{"compound": "Ti7F27", "space_group": "P1", "method": "r²SCAN+U+rVV10", "density [g cm⁻³]": 2.70}
{"compound": "K16Mg15AlTe16SCl15", "space_group": "P1", "system": "spin-paired calculation", "method": "r²SCAN+rVV10", "calculated band gap Eg [eV]": 3.23}
{"compound": "CuSc4Nb5O20", "space_group": "P2/c", "method": "DFT (r2SCAN)", "B0 [GPa]": 179}
{"compound": "Gd3MgHO5", "space_group": "Cmc21", "method": "hybrid DFT (HSE06)", "calculated band gap Eg [eV]": 5.00}
{"compound": "Ti3ON3", "space_group": "I-43m", "method": "DFT (r2SCAN)", "density [g cm⁻³]": 4.49, "energy relative to the most stable decomposition products [meV/atom]": 58, "cohesive energy [eV atom⁻¹]": 6.54, "density of states at the Fermi level [per eV per atom]": 0.20}
{"compound": "rhombohedral YOF", "method": "DFT (r2SCAN)", "electronic dielectric permittivity εel (r2SCAN meta-GGA)": 3.24}
{"compound": "Li7GaNb8O16", "space_group": "P-3m1", "method": "DFT (r2SCAN)", "net spin moment [μB/atom]": 0.00}
{"compound": "Sc3GeS2", "space_group": "P6322", "method": "DFT-PBEsol", "net spin moment [μB/atom]": 0.00}
{"compound": "Cs2Cd3S4(010) surface", "space_group": "Ibam", "method": "DFT (r2SCAN)", "surface energy γ [J m⁻²]": 0.29}
{"compound": "CoTi2Ta3O12", "space_group": "Cmm2", "method": "DFT (r2SCAN)", "density [g cm⁻³]": 7.33, "cohesive energy [eV atom⁻¹]": 6.95}
{"compound": "Tl4Sr3O5", "space_group": "C2/m", "system": "(401) surface", "method": "DFT (r2SCAN)", "surface energy γ [J m⁻²]": 0.17}
{"compound": "Li3Y4Mg29", "space_group": "P3m1", "method": "DFT (r2SCAN)", "V/N [Å3/atom]": 24.1}
{"compound": "GaTiO3F", "space_group": "P4/m", "method": "DFT (r2SCAN)", "density [g cm⁻³]": 4.02, "cohesive energy [eV atom⁻¹]": 5.67}
{"compound": "Yb6Cu22Zn", "space_group": "Fm-3m", "method": "DFT (r2SCAN)", "V/N [Å3/atom]": 15.0}
{"compound": "SrPdO3", "space_group": "Pnma", "method": "r²SCAN+rVV10", "ΔEf [eV atom⁻¹]": -1.69}
{"compound": "MgSi7P2", "space_group": "I-4m2", "method": "G0W0 from r²SCAN", "calculated G0W0+SOC direct band gap [eV]": 1.07, "calculated energy difference between the lowest direct and fundamental quasiparticle gaps (G₀W₀ including spin–orbit coupling) [eV]": 0.03}